DFT results

Within DFT (r2SCAN), SnTi₃ (space group Pmmn) (under uniaxial strain of -1% in the [001] direction) is found to have a volume of 18 Å³ per atom.
Within DFT (PBEsol), NbZrLaO₆ (space group P-31c) is found to have a volume of 14 Å³ per atom.
Within DFT (r2SCAN), Ga₂B₃As₃Sb₂ (space group Imm2) is found to have a volume of 19 Å³ per atom.
Within DFT (PBEsol), ordered Si₀.₅Ge₀.₅ (space group P4₃22) is found to have a volume of 21 Å³ per atom.